We ran r2SCAN with HSE06 band edges on an In-on-N antisite defect (InN) in wurtzite indium(III) nitride (P6₃mc) (in equilibrium with the host's decomposition products) (remark: further charges may be stable) and found that its energy of formation for net charge +4 with the electron chemical potential at the VBM is 0.30 eV, its energy of formation for net charge +3 with the electron chemical potential at the VBM is 0.90 eV and its energy of formation for net charge +2 with the electron chemical potential at the VBM is 1.54 eV. We ran r2SCAN + spin-orbit coupling on ZnCu₂Sr₂O₂S₂ (I4/mmm) and found that its thermopower S (undoped, T = 600 K) is -521 μV/K. We ran r2SCAN+rVV10 shifted to the HSE06 gap on RbPu2Br6 (P-31m) and found that its ideal solar cell efficiency for a 0.5 μm thick absorber with direct absorption only is 5.1 %. We ran r2SCAN on 193Ir Mössbauer spectroscopy of AuIr₂Y₄ (R3̄m) and found that its QS(Ir) is 0.10 mm/s, its EFG Vzz (Ir) is 0.64 ×10²¹ V/m² and its (Vxx − Vyy)/Vzz at the Ir site is 0.00. We ran r2SCAN on sillenite-type bismuth silicon oxide and found that its electron polaron effective mass is 1.4 m0. When an O-on-F antisite defect (OF) in cuspidine (Ca₄Si₂O₇F₂) (4e site (0.43, 0.51, 0.6)) is calculated with r2SCAN with HSE06 band edges, the no-phonon line energy for electron trapping by the defect in charge state 0 is 4.74 eV, the relaxation energy for electron capture in charge state 0 is 1.51 eV, the average phonon energy for electron capture in charge state 0 is 51 meV, the lower bound to the Huang-Rhys S factor for electron capture at a centre in charge state 0 is 29.3, the classical barrier for nonradiative electron capture in the 0 charge state is 1.73 eV and the luminescence peak if a centre of charge 0 captures an electron radiatively is 3.23 eV. We ran r2SCAN on 197Au Mössbauer spectroscopy of Au₄AgCa₃ (P4/mmm) and found that its QS(Au) is 1.32 mm/s, its EFG Vzz (Au) is 10.9 ×10²¹ V/m² and its (Vxx − Vyy)/Vzz at the Au site is 0.94. We ran HSE06 on Y vacancy in YMoB4 (Pbam) and found that its (2−/3−) triple acceptor level above the valence band is 0.40 eV and its (2−/3−) triple acceptor level below the conduction band is 0.12 eV. When FeGa₂P₃O₁₂ (C2) (at a temperature of 300 K) is calculated with r2SCAN+U, the phonon frequency below which 90% of the heat is carried for a grain size of 100 nm is 145 cm^-1. We ran r2SCAN on cubic dysprosium(III) oxide (at a temperature of 300 K) and found that its phonon thermal conductivity (κph) is 13 W/m·K, its isotopically pure lattice thermal conductivity is 13 W/m·K, its lattice thermal conductivity at a crystallite size of 100 nm is 5.9 W/m·K, its thermal diffusivity of the lattice is 5.7 mm²/s, its isochoric heat capacity Cv is 2.27 MJ/(m³ K) and its anharmonic phonon linewidth as a percentage of phonon frequency (weighted by heat capacity) is 1.3. We ran r2SCAN+U on Tl2Np3TeO12 (P-1) and found that its Js is 0.10 T. We ran r2SCAN with HSE06 band edges on a Si-for-vanadium substitution (Si_{V}) in VNaO₂F₂ (P2₁) (growth conditions most conducive to defect formation) and found that its energy of formation for net charge +2 with the electron chemical potential at the VBM is -0.64 eV, its energy of formation for net charge 0 with the electron chemical potential at the VBM is 2.81 eV and its energy of formation for net charge -1 with the electron chemical potential at the VBM is 5.58 eV. We ran HSE06 on a Ge-on-Zn antisite defect (GeZn) in stannite CZGSe (remark: further charges may be stable) and found that its (2+/+) double donor level above the valence band is 0.14 eV, its (2+/+) double donor level below the conduction band is 0.79 eV, its (+/0) donor level above the valence band is 0.30 eV and its (+/0) donor level below the conduction band is 0.62 eV. When Sr4MgAg (P21/m) is calculated with r2SCAN, the plasma energy is 2.31 eV, the rms electron group velocity at EF is 3.24 ×10⁵ m/s, the electrical resistivity times electron MFP is 32.4 ×10⁻¹⁶ Ω m², the minimum plasma frequency is 2.01 eV, the largest principal plasma frequency is 2.51 eV and the ρλ along the most favorable axis is 27.2 ×10⁻¹⁶ Ω m². When HgRb₂O (Cm) is calculated with r2SCAN+rVV10 shifted to the HSE06 gap, the direct absorption coefficient at 589 nm is 21 per μm. When HfGa2 (I41/amd) is calculated with HSE06 + spin-orbit coupling, the Seebeck coefficient at zero doping and 300 K with 1/τ(E) ∝ DOS(E) is 1 μV/K.